First-principles data

GGA-PBE gives Au at the Co position in Ni3PtCo2Fe2 (P4mm) (1 out of 8) a unit-cell edge length a of 3.649 angstrom, a lattice parameter c of 7.241 angstrom, a ⟨d⟩ from the doped site to its 12 NNs of 2.643 angstrom and a volume change per atom of 2.055 %. r2SCAN meta-GGA gives the (111) face of Th3Na (Pm-3m) (t_film = 5.7 Å) a surface energy γ of 0.8 J/m². RPBE predicts that WP2 (Cmc21) has a density of states within about 0.2 eV of the Fermi energy of 0.184 states/eV per atom. GGA-PBE gives N at the O position in cubic ZrOS (doped with 12.5% nitrogen) (remark: doubtful: the moment doesn't fit the electron count, so bands are partly filled on this k-mesh) a total spin moment per cell of 0.840 μB and a largest local magnetic moment (spin contribution) of 0.244 μB.